Calculated properties

| Formula | Case | Functional | Remark | (+2/+1) charge transition level above the VBM of 4H-SiC [eV] | Depth of the +2/+1 charge transition level below the conduction band edge of 4H-SiC [eV] | Trap energy ET − EV for the +2/+1 transition, with respect to the a-SiO2 valence band [eV] | Thermodynamic transition level (+2/+1), energy below the conduction band minimum of amorphous SiO2 [eV] | (+1/0) charge transition level above the VBM of 4H-SiC [eV] | Depth of the +1/0 charge transition level below the conduction band edge of 4H-SiC [eV] |
|---|---|---|---|---|---|---|---|---|---|
| O-vacancy defect near the SiO2–4H-SiC(1-100) interface | 0.4 Å into the amorphous SiO2 from interface 1, at a site bonded to 2 Si | HSE06 hybrid DFT | one site in one model; a metastable level; this method missed its lab check | 0.64 | 2.49 | 2.80 | 4.67 | 0.12 | 3.02 |